compound, case, functional, remark, "log10 relative uptake rate (bare Si vs. Al2O3, 400 °C, lower limit)", "log10 relative uptake rate (bare Si vs. Al2O3, 500 °C, lower limit)", "log10 relative uptake rate (bare Si vs. Al2O3, 600 °C, lower limit)", high end of the range of log10(rate of uptake on adsorbate-free Si / rate on Al2O3) at 400 °C, high end of the range of log10(rate of uptake on adsorbate-free Si / rate on Al2O3) at 500 °C, high end of the range of log10(rate of uptake on adsorbate-free Si / rate on Al2O3) at 600 °C
clean p(2×2)-reconstructed Si(100) surface with asymmetric dimers compared with amorphous Al2O3 bearing 7.2 OH groups per nm², "initial uptake of PCl3 with no inhibitor, precursor supplied at 10 Pa", transition-state theory on optB88-vdW//r2SCAN+rVV10 (no better than guessing on published processes), "r2SCAN+rVV10 missed its lab check on sticking probabilities; first steps on ideal surfaces, not a film's selectivity; one patch of a glass that a learned potential made; the limits are for a further step that takes 1 s or no time; the slab has a lower form; this approach missed its lab check on selectivity; uptake on Al2O3 may be too low; uptake on bare Si may be too high", 0.0, 0.0, 0.0, 5.6, 5.5, 5.3